DFT results

## CoRuAl (P3m1), on the lattice of CoAgAl
PET-OMat-S (machine-learned potential) results
bulk modulus: 99 GPa

## Cs3Cu2I (P4/mmm, #123)
PBEsol results
bulk modulus: 11 GPa

## CsV2S2O (P4/mmm, #123)
r2SCAN results
bulk modulus: 60 GPa

## TaMoC2 (P-6m2, #187)
PBEsol results
bulk modulus: 339 GPa

## Ca2ScCu4Ge3 (P-4m2, #115)
PBEsol results
bulk modulus: 84 GPa

## Sc2TiGe (Cmcm, #63)
r2SCAN results
bulk modulus: 85 GPa

## Mn2CuC (R-3m, #166)
PET-OMat-S (machine-learned potential) results
bulk modulus: 139 GPa

## AgAuSnO2 (C2/c, #15), in the AgAuPbO2 lattice
MACE-MPA-0 (machine-learned potential) results
bulk modulus: 25 GPa

## BaFePtP2 (F222, #22)
r2SCAN results
bulk modulus: 75 GPa

## Sc2TiPd (P4/mmm, #123)
MACE-MPA-0 (machine-learned potential) results
bulk modulus: 80 GPa

## YBO2Se (Cmc21, #36)
SG4 results
bulk modulus: 56 GPa

## Au7Ag2In2 (Immm, #71)
MACE-MPA-0 (machine-learned potential) results
bulk modulus: 94 GPa

## BaMgBiF (P4/nmm, #129)
PET-MAD-S 1.6 (machine-learned potential) results
bulk modulus: 37 GPa

## B2Al3P5 (R3m, #160)
PET-OMat-S (machine-learned potential) results
bulk modulus: 100 GPa

## InB6Sb7 (R3, #146)
SevenNet-0+D3(BJ) (machine-learned potential) results
bulk modulus: 104 GPa

## Sc2OsAu (P4/mmm)
HSEsol results
bulk modulus: 144 GPa